Q: What does GGA-PBEsol give for InAg3Au in R3m, rhombohedral?
A: The lowest optical-branch frequency at the BZ center (negative for an imaginary mode) is 39.03 cm-1.

Task: estimate the GGA-PBEsol result for the (100) surface of Ni2CaO5 in Pmmn, orthorhombic (5.4 Å film).
Answer: magnetic moment 0.24 Bohr magnetons per atom

Q: What does mBEEF give for a Pb-for-Bi substitution in Bi2AuPd3Sb6 in R-3, rhombohedral (1 in 8)?
A: The electronic density of states near the Fermi level (within about 0.4 eV) is 0.402 states/eV per atom.

Q: What does PET-OMat-S (machine-learned potential) give for Zr3NbC2N2 in P-6m2?
A: The V/N is 12.2 Å3/atom.

Q: What does r2SCAN+D3(BJ) give for In substituting for Sn (next to 4 S and 2 Se) in Nb2Sn3S6Se4 in P1 (1 in 6)?
A: The lattice constant a is 3.630 Å, the cell parameter along the b axis is 5.963 Å, the lattice constant c is 16.57 Å, the mean dopant-site bond length (CN = 6) is 2.668 Å and the ΔV_atom/V_atom is -0.348 %.

Task: estimate the r2SCAN+D3(BJ)-ATM result for a Ta-for-Al substitution in AlCuPt2 in P4/mmm, tetragonal (1 in 8).
Answer: electronic density of states near the Fermi level (within about 0.4 eV) 0.229 states/eV per atom

Task: estimate the HSE06 hybrid DFT result for the (100) surface of SnMg3Se4 in I-42m, tetragonal (12.3 Å film).
Answer: electron affinity χ 5.08 eV

Task: estimate the GGA-PBEsol result for the (001) surface of cubic zinc peroxide (9.8 Å film).
Answer: electron affinity χ 3.40 eV

Task: estimate the SevenNet-l3i5 (machine-learned potential) result for Ir2Cu2S3O3 in Cm.
Answer: V/N 15.3 Å3/atom

Q: What does GGA-PBEsol give for BiSnAuPd in P3m1, trigonal?
A: The electronic density of states near the Fermi level (within about 0.4 eV) is 0.455 states/eV per atom.

Task: estimate the r2SCAN meta-GGA result for the (11-20) surface of MoTi3C3N in R3m, rhombohedral (6.0 Å film).
Answer: electronic density of states near the Fermi level (within about 0.2 eV) 0.503 states/eV per atom

Q: What does r2SCAN meta-GGA give for an O-for-N substitution in MgSr3N in Pm-3m, cubic (1 in 8)?
A: The electronic density of states near the Fermi level (within about 0.4 eV) is 0.738 states/eV per atom.

Q: What does GGA-PBEsol give for the (10-11) surface of Ca4Se3 in R-3m, rhombohedral (7.1 Å film)?
A: The workfunction is 3.61 eV.

Task: estimate the GGA-PBEsol result for BiGaTe2 in R-3m, rhombohedral.
Answer: V/N 29.7 Å3/atom

Task: estimate the SevenNet-l3i5 (machine-learned potential) result for Sn2Ni4Sr in I4/mcm, tetragonal.
Answer: V/N 17.3 Å3/atom

Q: What does GGA-PBEsol give for Co3Al in P-6m2?
A: The lattice constant a is 2.566 Å, the lattice constant c is 7.774 Å, the mass per unit volume is 7.631 g/cm^3, the nearest-neighbor distance averaged over all atoms is 2.429 Å and the shortest nearest-neighbor distance is 2.413 Å.